{"formula": "monoclinic ZrO₂", "sg": "P2₁/c", "case": "arsenic at the oxygen position (AsO), O site with 4 Zr ligands, mean bond length 2.21 Å, net spin moment 0 μB when the charge is +3 and 1 μB when it is +2, metastable geometry at charge +2", "xc": "HSE", "remark": "it has rearranged away from the named sites; one charge is never the lowest (negative U)", "charge-state transition level (3+/2+) referenced to the VBM [eV]": 4.42, "charge-state transition level (3+/2+) under the CBM [eV]": 0.87}
{"formula": "beta-Ga2O3", "sg": "C2/m", "case": "Si on O's site, on the 4i site with 3 Ga neighbours at a mean 1.87 Å, with the pure elements as reservoirs", "xc": "HSE", "remark": "an unsure finite-size correction; not checked against measurements", "ΔH_f (E_F = E_VBM + E_g/2) [eV]": 2.09, "lowest-formation-energy charge state at midgap [e]": 6, "energy of formation for net charge +6 with the electron chemical potential at the VBM [eV]": -10.52}
{"formula": "aqueous-phase Ge–Ge cleavage reaction of Ge(GeH₃)(OH)₂-GeH₃ (a cluster model for Ge) with F⁻", "case": "plus 6 explicit H2O, etchant conc. 1 M, proceeding associatively", "xc": "ωB97M-V/SMD//B3LYP-D4", "remark": "this method missed its lab check; the change with temperature is unreliable; ωB97M-V's barriers for Ge and SiGe are far above those from measured etch rates", "Gibbs free energy barrier at 80 °C (largest rise from the reactants or any preceding minimum) [kJ/mol]": 116.5, "log10 of the per-bond transition state theory rate in s⁻¹ at 80 °C in 1 M etchant": -4.4}
{"formula": "amorphous LaAlO₃ network", "case": "reaction Al-O + H2 → Al-H + H-O of one molecule with one Al-O bond, at one typical 1.81 Å bond of the attacked AlO5 unit, leaving O shared by 2 Al and 1 La, its other bonds at 114° and 125° to this one", "xc": "rev-vdW-DF2 on r²SCAN+rVV10 geometries", "remark": "barely checked against measurements; a learned potential made the glass; other bonds change too; probably about 0.2 eV too low, to judge by coupled cluster on molecules; the search is unsure in glasses with a metal; includes the molecule's move from another atom, where it may react more easily; the attacked bond doesn't fully break", "activation energy E_a from the lowest-energy pre-reaction state at the bond [eV]": 1.58}
{"formula": "NbN", "sg": "Fm3̄m", "case": "under [221] uniaxial tensile stress", "xc": "r²SCAN", "remark": "in r2SCAN the structure is unstable, or nearly so, even before it's strained", "lateral strain ε_lat normal to the plane containing the load axis and [11̄0] at 1% longitudinal tensile strain [%]": -0.2, "lateral strain ε_lat normal to the plane containing the load axis and [11̄0] at 2.5% longitudinal tensile strain [%]": -0.6, "lateral strain ε_lat normal to the plane containing the load axis and [11̄0] at 5% longitudinal tensile strain [%]": -1.2, "lateral strain ε_lat normal to the plane containing the load axis and [11̄0] at 6.2% longitudinal tensile strain [%]": -1.4, "lateral strain ε_lat normal to the plane containing the load axis and [11̄0] at 7.5% longitudinal tensile strain [%]": -1.6, "lateral strain ε_lat normal to the plane containing the load axis and [11̄0] at 8.1% longitudinal tensile strain [%]": -1.6}
{"formula": "3C-SiC (F-43m) with Zn on 3.12% of the C sites (1.5×10²¹ cm⁻³)", "case": "periodic array of neutral dopants, at the undoped r2SCAN lattice, no spin-orbit coupling", "xc": "HSE06 on r²SCAN geometries", "remark": "not checked against measurements", "shift of the conduction band minimum on doping, referenced to the host atomic cores [eV]": 0.092, "remaining spectral weight at the bottom of the conduction band [%]": 94, "Zn character of the CBM [%]": 3.7, "CBM spin splitting (minority − majority) [eV]": 0.031}
{"formula": "Cu diffusion along the symmetrical [11̄0] tilt boundary (Σ = 3, (112) boundary plane) in face-centred cubic Ir", "xc": "r²SCAN", "remark": "this method missed its lab check; may depend on the cell's width", "barrier to copper migration by an interstitial or interstitialcy mechanism along [111̄] [eV]": 2.52}
{"formula": "SiO₂ on polar-face GaN", "case": "O vacancy with added F (charge +1; 1.0 Å into the amorphous SiO2 from the interface at the Ga face (0001) of GaN; nearest its centre are F at 0.0 Å, Si at 1.7 Å and Ga at 2.1 Å) in a stack", "xc": "PBEsol on HSE06 geometries", "remark": "atoms' shifts narrowly missed their lab check; one small model of the interface", "initial-state Si 2p binding energy shift due to the defect, for a single atom 3.6 Å from the defect centre [eV]": 0.44, "defect-induced chemical shift of the oxygen 1s binding energy (initial state, one atom, lower-valued of 2 environments at 3.7 Å from the defect centre) [eV]": 0.30, "defect-induced ΔE_B(O 1s) (initial state, one atom 3.7 Å from the defect center, higher of 2 distinct values there) [eV]": 0.48}
{"formula": "amorphous In-Zn oxide (In:Zn = 5:1)", "case": "In atom (neighbours O at 2.05, 2.05, 2.06 and 2.18 Å; nearest metal In at 3.16 Å; 2.43 Å from the defect) at an O vacancy (charge +2; the missing O was bonded to 4 In; nearest metals In at 2.4 Å, In at 2.4 Å, In at 2.5 Å, In at 2.6 Å and Zn at 3.7 Å)", "xc": "HSE06 ΔSCF on r²SCAN geometries", "remark": "not checked against measurements; a learned potential made the glass; without the cell's charged background, about 0.2 eV higher per unit of positive charge", "indium 3d core-level binding energy minus its mean value in the film without defects [eV]": 0.82}
{"formula": "[VO(NH₃)(OH)(H₂O)₃]+ in water", "case": "distorted O_h, 2S+1 = 2", "xc": "ωB97M-V/SMD//B3LYP-D4 with no outer waters", "vanadium–ammonia Wiberg bond order": 0.41, "Wiberg bond index (WBI) of the V–oxo bond": 2.01, "WBI of the V–O(hydroxide) bond": 0.71, "minimum V–water Wiberg bond order": 0.16, "max. WBI(V–OH2)": 0.29}
{"formula": "a-Ta₂O₅ (4.7 OH/nm²)", "case": "C atom (in C2H6AlO; bonded to 3 H and C) of the adsorbed product of the step O-AlEt2* + H2O → O-AlEt(OH)* + C2H6 (earlier: AlEt3 monomer binds at O-H and loses Et as C2H6), adsorbed at an areal density of 0.79/nm²", "xc": "r²SCAN ΔSCF on r²SCAN+rVV10 geometries", "remark": "not checked against measurements; one small patch, and a learned potential made the glass; the surface is metastable, as it has a lower form; the product may have lower forms", "shift in carbon 1s binding energy from that of carbon bonded to 3 H and one C in the gas-phase AlEt3 monomer [eV]": -1.25, "initial-state contribution to the C 1s core-level shift relative to C bonded to 3 H and C in gaseous AlEt3 [eV]": -0.25, "final-state (screening) contribution to the C 1s binding-energy shift relative to C bonded to 3 H and C in gaseous AlEt3 [eV]": -1.00}
{"formula": "the gas-phase protolysis CrO2Cl2 + HN(CH3)2 → CrO2(N(CH3)2)Cl + HCl", "xc": "CCSD(T)//ωB97X-D3(BJ)", "remark": "the same calculation in ωB97M-V missed its lab check on activation energies; its basis overbinds saddles with such heavy atoms, so the barrier is probably too low", "activation enthalpy at 298 K relative to the separated reactants on the singlet surface [kJ/mol]": 20.8}